Compound & System & Theory & Remark & Infrared intensity (per cell, field normal to the surface) [km/mol] \\
\hline
OH-terminated α-cristobalite SiO$_2$(101) with 4.9 single Si-OH groups per nm² & band of the skeletal bend at C bonded to Mo and O (mixed with the skeletal bend at Mo bonded to five C and O; the 2nd highest in wavenumber of 4 such; 3 modes per cell) at the reacting site after the step Mo(CO)6 → Mo(CO)5* + CO, A$_{cell}$ = 1.6 nm² & rev-vdW-DF2 & not checked against measurements; the product may have lower forms & 0.1 \\
otherwise H-covered Ge(110) & band of the bend of GeH bonded to three Ge (4 modes per cell) at the reacting site after the step SiH3CH3(g) → SiH2CH3* + H* (at two bonded surface atoms (bare Ge and bare Ge)), 1.4 nm² cell & r²SCAN+rVV10 & not checked against measurements; this method's intensities are noisy on Si and Ge, and weak ones by twofold or more; the product may have lower forms & 4.2 \\
bare silicon (001) surface with a 2×1 reconstruction & band of the skeletal bend at C bonded to four Si (mixed with the C-Si stretch of SiH3 bonded to C; one mode per cell) at the reacting site after the step SiH4(g) → SiH3* + H* (at the two atoms of one dimer (bare Si and bare C)), A$_{cell}$ = 2.4 nm² & r²SCAN+rVV10 & not checked against measurements; this method's intensities are noisy on Si and Ge, and weak ones by twofold or more; the structure has an imaginary mode, so may not be a minimum; the product may have lower forms & 2.9 \\
hydroxylated alpha-Al$_2$O$_3$ (0001) carrying 15.3 × 10¹⁴ bridging OH/cm² & band of the bend of OH bonded to two Al and Hf (mixed with the bend of OH bonded to two Al; the highest in wavenumber of 3 such; one mode per cell) at the reacting site after the step O-H* + Hf(OMe)4 → O-Hf(OMe)3* + MeOH, A$_{cell}$ = 1.4 nm² & rev-vdW-DF2 & not checked against measurements; the product may have lower forms & 67 \\
hydroxyl-terminated monoclinic HfO$_2$($\bar{1}$11) with 2.3 terminal and 2.3 bridged OH per nm² & band of the rock of CH3 bonded to Si (mixed with the bend of OH bonded to two Hf; antisymmetric Si-C stretch of CH3 bonded to Si; the 2nd highest in wavenumber of 3 such; 2 modes per cell) at the reacting site after the step O-H* + SiMe3Cl → O-SiMe3* + HCl, A$_{cell}$ = 1.3 nm² & r²SCAN+rVV10 & not checked against measurements; the product may have lower forms & 7.9 \\
AlN(10-10), with one NH2 on each top Al and one H on each top N & band of the symmetric N-H stretch of weakly hydrogen-bonded NH2 bonded to Al (3 modes per cell) at the reacting site after the step N-H* + HfCl4 → N-HfCl3* + HCl, 0.9 nm² cell & rev-vdW-DF2 & not checked against measurements; the product may have lower forms & 13 \\
β-Si$_3$N$_4$(0001) surface terminated with 6.0 NH$_2$ and 6.0 NH per nm² & band of the Hf-O stretch of O bonded to C and Hf (mixed with the torsion of NH2 bonded to Si; one mode per cell) at the reacting site after the step N-H* + Hf(MeCp)2Me(OMe) → N-Hf(MeCp)2(OMe)* + CH4, A$_{cell}$ = 1.5 nm² & r²SCAN+rVV10 & not checked against measurements; the product may have lower forms; less sure, as it couples to atoms that were held & 1.4 \\